First-principles data

According to r2SCAN+rVV10 with HSE06 band edges, Fm-3m PbF2(111) on Ibam Ba2ZnAs2(010) has a valence offset (film less substrate) of -3.48 eV.

According to r2SCAN+rVV10 with HSE06 band edges, the tetragonal NiF2(100)/cubic RbBr(100) interface has a valence offset (film less substrate) of -1.38 eV and a conduction offset (film less substrate) of -0.75 eV.

According to r2SCAN+rVV10 with HSE06 band edges, the orthorhombic SrCaSi(001)/cubic AlP(100) interface has a valence offset (film less substrate) of 1.39 eV and a conduction offset (film less substrate) of -0.03 eV.

According to HSE, the tetragonal ZnSnSb2(100)/cubic AlSb(100) interface, coincidence cell 2 (remark: not checked against measurements) has a valence offset (film less substrate) of 0.49 eV and a conduction offset (film less substrate) of -0.70 eV.

According to r2SCAN+rVV10 with dielectric-dependent hybrid r2SCAN band edges, I-42d ZnSnAs2(110) on F-43m CuBr(110) (remark: not checked against measurements) has a valence offset (film less substrate) of 0.90 eV and a conduction offset (film less substrate) of -1.15 eV.

According to r2SCAN+rVV10 with HSE06 band edges, the orthorhombic ScAlN2(110) [wurtzite (10-10)]/cubic AgSbF6(110) interface has a valence offset (film less substrate) of 1.39 eV and a conduction offset (film less substrate) of 2.27 eV.

According to r2SCAN+rVV10 with HSE06 band edges, the trigonal CaZn2P2(0001)/cubic OsSi(100) interface has a valence offset (film less substrate) of -0.24 eV and a conduction offset (film less substrate) of 0.46 eV.

According to r2SCAN+rVV10 with HSE06 band edges, the tetragonal BaHfN2(001)/orthorhombic RuP2(101) interface has a valence offset (film less substrate) of 0.17 eV and a conduction offset (film less substrate) of 1.26 eV.

According to r2SCAN+rVV10 with dielectric-dependent hybrid r2SCAN band edges, the tetragonal CdSnAs2(110)/cubic ZnTe(110) interface (remark: not checked against measurements) has a valence offset (film less substrate) of 0.31 eV and a conduction offset (film less substrate) of -1.81 eV.

At the r2SCAN+rVV10 with HSE06 band edges level, the monoclinic TiS3(10-1)/rhombohedral CuRhO2(10-14) interface shows a valence offset (film less substrate) of 0.69 eV and a conduction offset (film less substrate) of -0.51 eV.

At the r2SCAN+rVV10 level, I-42d MgGeAs2(001) on F-43m CdS(100) (remark: not checked against measurements) shows a valence offset (film less substrate) of 0.84 eV and a conduction offset (film less substrate) of 0.54 eV.

According to r2SCAN+rVV10, the tetragonal CuInS2(110)/cubic ZnSe(110) interface has a valence offset (film less substrate) of 0.68 eV.

At the r2SCAN+rVV10 with HSE06 band edges level, the tetragonal CuGaS2(101)/tetragonal CuAlS2(101) interface, coincidence cell 3 (remark: this method missed its lab check) shows a valence offset (film less substrate) of 0.31 eV and a conduction offset (film less substrate) of -0.64 eV.

According to r2SCAN+rVV10 with HSE06 band edges, the orthorhombic SrCaGe(100)/monoclinic ZnWO4(010) interface has a valence offset (film less substrate) of 3.84 eV and a conduction offset (film less substrate) of 0.34 eV.

According to r2SCAN+rVV10 with HSE06 band edges, the monoclinic Al2Ge2O7(100)/monoclinic Lu2SiO5(11-1) interface has a valence offset (film less substrate) of -1.17 eV and a conduction offset (film less substrate) of -2.03 eV.

At the r2SCAN+rVV10 with HSE06 band edges level, the trigonal HfS2(0001)/rhombohedral CdCN2(11-20) interface shows a valence offset (film less substrate) of -0.98 eV and a conduction offset (film less substrate) of -2.73 eV.

At the r2SCAN+rVV10 with HSE06 band edges level, P3121 Te(10-10) on R-3c LaAlO3(11-20) shows a valence offset (film less substrate) of 2.65 eV and a conduction offset (film less substrate) of -2.18 eV.

At the r2SCAN+rVV10 with HSE06 band edges level, the cubic MgO(100)/cubic Bi4Ge3O12(110) interface shows a valence offset (film less substrate) of -0.23 eV.

At the r2SCAN+rVV10 with HSE06 band edges level, P-4m2 CdZnTe2(100) [zincblende (110)] on I4/mmm KAgO(101) shows a valence offset (film less substrate) of -0.12 eV and a conduction offset (film less substrate) of -1.55 eV.

According to r2SCAN+rVV10 with HSE06 band edges, the rhombohedral KTbS2(0001)/orthorhombic SrV2O6(100) interface (remark: 4f levels left out) has a valence offset (film less substrate) of 3.32 eV and a conduction offset (film less substrate) of 2.26 eV.

At the r2SCAN+rVV10 with HSE06 band edges level, the tetragonal InGaP2(100) [zincblende (110)]/tetragonal InGaAs2(100) [zincblende (110)] interface (remark: not checked against measurements) shows a valence offset (film less substrate) of -0.55 eV and a conduction offset (film less substrate) of 0.68 eV.

According to r2SCAN+rVV10 with HSE06 band edges, the cubic TmN(100)/tetragonal CaMoO4(001) interface (remark: 4f levels left out) has a valence offset (film less substrate) of 4.22 eV and a conduction offset (film less substrate) of 0.34 eV.

According to r2SCAN+rVV10 with HSE06 band edges, the tetragonal ZrGeO4(001)/tetragonal HfGeO4(001) interface has a valence offset (film less substrate) of -0.05 eV and a conduction offset (film less substrate) of -0.47 eV.

According to r2SCAN+rVV10 with HSE06 band edges, the rhombohedral BiI3(01-12)/hexagonal CdSe(10-10) interface has a valence offset (film less substrate) of -0.34 eV.